1. P_Si at the (112)[1-10] symmetric tilt grain boundary in C11b MoSi2, one segregated atom for every 0.82 nm² of boundary: RPBE (remark: not checked against measurements; the solute relaxes over 1 Å off that site) E_seg,min (from a substitutional site in bulk MoSi2, negative if bound) -0.73 eV